{"compound": "the reaction Ru(chd)(CO)3* → Ru(CO)3* + chd* on Ru(0001) precovered with 1.3 chd per nm²", "system": "1.59 nm² cell, chd: 1,3-cyclohexadiene", "method": "optB88-vdW//rev-vdW-DF2", "remark": "the same calculation in rev-vdW-DF2 missed its lab check on clean surfaces' barriers; the search may have missed a lower arrangement of the layer", "activation barrier from the adsorbed reactant [eV]": 1.18, "energy of the transition state relative to the gas-phase reactant [eV]": -2.27}
{"compound": "the reaction SiO* → O* + Si* on Al-terminated RuAl(100)", "method": "r²SCAN+rVV10//rev-vdW-DF2", "remark": "the same calculation in rev-vdW-DF2 missed its lab check", "activation barrier from the adsorbed reactant [eV]": 1.11, "energy of the transition state relative to the gas-phase reactant [eV]": -1.57}
{"compound": "elementary step AlF3* + * → AlF2* + F* on Al3Ti(110) with Al termination", "method": "rev-vdW-DF2", "remark": "this method missed its lab check", "activation barrier from the adsorbed reactant [eV]": 0.67, "energy of the transition state relative to the gas-phase reactant [eV]": -1.47}
{"compound": "Si2H6* → SiH3SiH2* + H* on Mo(110) already carrying 10.7 × 10¹⁴ O adatoms/cm²", "system": "surface cell area 1.12 nm²", "method": "RPBE//rev-vdW-DF2", "remark": "the layer rearranges into a higher form than its reference, and a lower one may exist; an adsorbate has partly split; an adsorbed state may be short-lived; it may split as it lands; the layer has a lower arrangement that the search missed; the barrier may be too low, as DFT didn't follow the whole path; the reactant is unbound in this method, so this means little", "activation barrier from the adsorbed reactant [eV]": 0.38}
{"compound": "CH3C* → CH3* + C* on Pt(111)", "method": "r²SCAN+rVV10//rev-vdW-DF2", "remark": "the same calculation in rev-vdW-DF2 missed its lab check", "activation barrier from the adsorbed reactant [eV]": 1.71}
{"compound": "reaction Rh(EtCp)(CO)2* → Rh(cyclo[C(CHCH3)CHCHCHCH])(CO)2* + H* on Rh(111)", "method": "r²SCAN+rVV10//rev-vdW-DF2", "remark": "the same calculation in rev-vdW-DF2 missed its lab check; it probably has a faster way to split; the slab's lower magnetic state isn't used", "activation barrier from the adsorbed reactant [eV]": 0.50, "energy of the transition state relative to the gas-phase reactant [eV]": -3.39}
{"compound": "the reaction Al(CH3)ClF* → Al(CH3)F* + Cl* on Al/Ir-terminated IrAl(110)", "method": "r²SCAN+rVV10//rev-vdW-DF2", "remark": "the same calculation in rev-vdW-DF2 missed its lab check", "activation barrier from the adsorbed reactant [eV]": 0.30, "energy of the transition state relative to the gas-phase reactant [eV]": -2.05}
{"compound": "the reaction CH3Cl* → CH3* + Cl* on Si-terminated tetragonal MoSi2(112)", "method": "rev-vdW-DF2", "remark": "this method missed its lab check", "activation barrier from the adsorbed reactant [eV]": 0.63, "energy of the transition state relative to the gas-phase reactant [eV]": 0.27}
{"compound": "*SiFI3 → *SiI3 + *F on the Ni/Si-terminated NiSi(111) facet", "method": "optB88-vdW//rev-vdW-DF2", "remark": "the same calculation in rev-vdW-DF2 missed its lab check; the path may rise further; only an estimate, as no saddle converged; further bonds break past the saddle", "activation barrier from the adsorbed reactant [eV]": 0.34, "energy of the transition state relative to the gas-phase reactant [eV]": -0.50}
{"compound": "the reaction CH3C(CH2)N* → CH2C(CH2)N* + H* on Si-terminated NiSi2(111)", "method": "rev-vdW-DF2", "remark": "this method missed its lab check", "activation barrier from the adsorbed reactant [eV]": 1.01}
{"compound": "the reaction CH3N(CH3)CH2CN(CH)CH3* → CH3N(CH2)CH2CN(CH)CH3* + H* on Al/Co-terminated CoAl(110)", "method": "RPBE//rev-vdW-DF2", "activation barrier from the adsorbed reactant [eV]": 0.86}
{"compound": "loss of one H atom from adsorbed CHCHCHCHCH to the W(110) surface, leaving CHCHCHCHC* and H*", "method": "optB88-vdW//rev-vdW-DF2", "remark": "the same calculation in rev-vdW-DF2 missed its lab check", "activation barrier from the adsorbed reactant [eV]": 0.35}
{"compound": "reaction star-C4* → CCC* + C* on Al-terminated θ-CuAl2(001)", "system": "star-C4: three bare carbon atoms around a fourth", "method": "RPBE//rev-vdW-DF2", "remark": "the surface itself rearranges", "activation barrier from the adsorbed reactant [eV]": 0.61}
{"compound": "elementary step SiBrCl* + * → SiCl* + Br* on NbSi2(10-12) with Si termination", "method": "r²SCAN+rVV10//rev-vdW-DF2", "remark": "the same calculation in rev-vdW-DF2 missed its lab check; the saddle has no imaginary mode on a rigid slab; the surface itself rearranges", "activation barrier from the adsorbed reactant [eV]": 0.00}
{"compound": "elementary step SiH2Cl2* + * → SiHCl2* + H* on Mo3Si(110) with Si termination", "method": "r²SCAN+rVV10//rev-vdW-DF2", "remark": "the same calculation in rev-vdW-DF2 missed its lab check; the top lies below the separated reactants or products", "activation barrier from the adsorbed reactant [eV]": 0.19, "energy of the transition state relative to the gas-phase reactant [eV]": -1.48}
{"compound": "reaction Ir(C2H4)(acac)* → Ir(acac)* + C2H4* on Ir(211)", "system": "acac: acetylacetonate", "method": "r²SCAN+rVV10//rev-vdW-DF2", "remark": "the same calculation in rev-vdW-DF2 missed its lab check; DFT didn't follow the whole path", "activation barrier from the adsorbed reactant [eV]": 0.25}
{"compound": "reaction Al(Me-amd)* → Al* + Me-amd* on Al/Ni-terminated NiAl(110)", "system": "Me-amd: N,N'-dimethylacetamidinate", "method": "optB88-vdW//rev-vdW-DF2", "remark": "the same calculation in rev-vdW-DF2 missed its lab check; the saddle has no imaginary mode on a rigid slab; DFT didn't follow the whole path", "activation barrier from the adsorbed reactant [eV]": 1.21}
{"compound": "SiH3 transfer from adsorbed cyclo[CH(SiH3)CHCHCHCH] to the Si-terminated IrSi(011) surface (indexed with b < a < c) to leave adsorbed Cp", "method": "RPBE//rev-vdW-DF2", "remark": "a much lower path may exist; it probably has a faster way to split", "activation barrier from the adsorbed reactant [eV]": 2.44, "energy of the transition state relative to the gas-phase reactant [eV]": 1.99}
{"compound": "*CH3CH(CH3)NCCHN → *CH3C(CH3)NCCHN + *H on the Co/Si-terminated CoSi(100) facet", "method": "rev-vdW-DF2", "remark": "this method missed its lab check", "activation barrier from the adsorbed reactant [eV]": 1.00}
{"compound": "the reaction SiHCl3* → SiCl3* + H* on Si-terminated MnP-type RhSi(011) (axes b < a < c)", "method": "RPBE//rev-vdW-DF2", "remark": "the reactant is unbound in this method, so this means little", "activation barrier from the adsorbed reactant [eV]": 0.14}
{"compound": "surface reaction SiI(CH3)3_ads → SiI(CH3)2_ads + CH3_ads over Cu(111)", "method": "RPBE//rev-vdW-DF2", "remark": "only an estimate, as no saddle converged; the reactant is unbound in this method, so this means little", "activation barrier from the adsorbed reactant [eV]": 1.52}
{"compound": "cyclo[C(CH2CH3)(SiH3)CHCHCHCH]* → cyclo[C(CH2CH3)(SiH2)CHCHCHCH]* + H* on Ru/Si-terminated CsCl-type RuSi(110)", "method": "rev-vdW-DF2", "remark": "this method missed its lab check; it probably has a faster way to split", "activation barrier from the adsorbed reactant [eV]": 0.27, "energy of the transition state relative to the gas-phase reactant [eV]": -2.23}
{"compound": "chlorine abstraction from adsorbed Al(CH3CH(CH2)CH3)3Cl by the aluminum/rhodium-terminated (110) face of RhAl to leave Al(CH3CH(CH2)CH3)3 and Cl on the surface", "method": "rev-vdW-DF2", "remark": "this method missed its lab check; the barrier may be too low, as DFT didn't follow the whole path", "activation barrier from the adsorbed reactant [eV]": 0.42}
{"compound": "elementary step Co(CO)3(NO)* → Co(CO)2(NO)* + CO* over the Si termination of CoSi2(111) covered by an additional 16.1 Si atoms per nm²", "system": "surface cell area 1.12 nm²", "method": "optB88-vdW//rev-vdW-DF2", "remark": "the same calculation in rev-vdW-DF2 missed its lab check on clean surfaces' barriers", "activation barrier from the adsorbed reactant [eV]": 1.09, "reverse activation barrier from the separately adsorbed products [eV]": 0.47, "energy of the transition state relative to the gas-phase reactant [eV]": 0.18}